First-principles data

Within hybrid DFT (HSE06), the polar Pca2₁ phase of HfO2 with 12.5 cat.% Lu and 12.5 cat.% Ta (fully relaxed Hf24Lu4Ta4O64 supercell, one special quasi-random structure) (remark: not checked against measurements) is found to have a mean high-frequency relative permittivity of 4.46. Be-doped polar orthorhombic HfO2 (Pca2₁) with Be on 9.38% of cation sites and charge-compensating vacancies on 4.69% of O sites (σ = 0, Hf29Be3O61 SQS (one configuration), homogeneous P reversal through P4_2/nmc) was studied in HSE06 on r2SCAN+rVV10 geometries (remark: not checked against measurements; the polar phase is strongly distorted; a more distorted form of the stress-free polar phase is lower; the tetragonal structure is distorted; the reversed state isn't stable), where its barrier to reach the tetragonal phase equals 12.2 meV per formula unit.